Compound  Space group  Case  Theory  Remark  Result  experimental value
CdScCsBr6  P312, no. 149  -  PET-MAD-S 1.6 (machine-learned potential)  -  compression modulus 17 GPa  -
Al2ZnW  I4/mmm, no. 139  -  OFR2  -  DOS within ~0.2 eV of EF 0.075 states/eV per atom  -
CuCoHf2  Fm-3m, no. 225  -  RPA@PBEsol  doubtful: it includes the strain energy of another functional's geometry  ΔHf -0.2 eV per atom  -
In2BaTe4  P4/nbm, no. 125  -  r²SCAN50  -  computed bandgap 3.6 eV  -
MgZnO2  P4/nmm  4 + 4 superlattice  evGW@r²SCAN  -  computed bandgap 4.5 eV  Mg0.5Zn0.5O (alloy): band gap = 4.5 eV (film, metastable solid solution)
WTaAl10  P312  -  r²SCAN+rVV10  -  DOS within ~0.4 eV of EF 0.349 states/eV per atom  -
NbRhNi2  P4/mmm  -  DFT-r2SCAN  -  min. optical phonon freq. at Γ (imag. as negative) 147.1 cm-1; phonon contribution to the basal-plane electrical resistivity at room temperature 9.146 μΩ cm; phonon-limited electrical resistivity ρc at room temperature 9.636 μΩ cm; electron-phonon coupling constant λ 0.075; electron MFP at room temperature 54.10 nm  -
AlCoRuMn  F-43m, no. 216  -  DFT-PBEsol  -  ΘD (elastic) 478.3 K  -
Al3FeTaZr  R3m, no. 160  -  DFT-PBEsol  -  mean atomic volume 15 Å3/atom  -
AuYSe2  C2/m, no. 12  -  DFT-PBEsol  -  lattice parameter a 7.287 Å; lattice parameter b 4.204 Å; cell parameter along the c axis 8.071 Å; mass density 6.246 g/cm^3; mean NN distance 2.499 Å; β angle of the conventional unit cell 107.4 deg  -
Cd4HgSeTe4  I-4  -2.4% uniaxial strain along [110]  Stillinger-Weber (force field)  -  E(ε) − E(0) 2.943 meV atom⁻¹; uniaxial stress σ (positive in tension) -1.198 GPa  -
PdSe2Br6  P-1, no. 2  2 GPa  evGW@r²SCAN  -  computed direct band gap 2.431 eV  -